Simulation summary

| Crystal | Symmetry | System | Theory | Remark | Ballistic conductance per width (Fermi level shifted by -0.2 eV) [G₀/nm] | Ballistic conductance per width (Fermi level shifted by -0.1 eV) [G₀/nm] | Ballistic conductance per width (Fermi level shifted by +0.1 eV) [G₀/nm] | Ballistic conductance per width (Fermi level shifted by +0.2 eV) [G₀/nm] |
|---|---|---|---|---|---|---|---|---|
| Cu | Fm-3m | freestanding (100) thin film (t = 0.72 nm), slab of 4 atomic layers, ordered Cl adlayer (7.8 atoms/nm²) on the top surface, 300 K, transport along [011] | RPBE on rescaled r²SCAN geometries | not checked against measurements | 7.52 | 7.67 | 5.66 | 5.51 |
| Ir | Fm-3m | freestanding (111) thin film (t = 1.11 nm), slab of 5 atomic layers, ordered Cl adlayer (7.8 atoms/nm²) on the top surface, 300 K, transport along [1-21] | r2SCAN meta-GGA | not checked against measurements; the adsorbed atoms are so close that they probably repel and overlap | 21.5 | 21.6 | 20.6 | 20.9 |